{"formula": "zinc silicate-III", "sg": "No. 62", "xc": "r2SCAN+rVV10, harmonic", "ω_min over q-points that double the primitive cell (vdW-corrected r2SCAN, ω < 0 for imaginary modes) [cm^-1]": 38.9, "highest Γ-point phonon frequency without LO-TO splitting (r2SCAN) [cm^-1]": 1030, "lowest zone-centre optical mode frequency calculated with r2SCAN (negative if imaginary) [cm^-1]": 67, "average phonon frequency ⟨ω⟩ calculated with r2SCAN [cm^-1]": 428, "zero-point energy E_ZP from r2SCAN phonons [meV/atom]": 79.5, "first phonon bandgap edge ratio f_upper/f_lower from vdW-corrected r2SCAN (1 when no gap exists)": 1.22}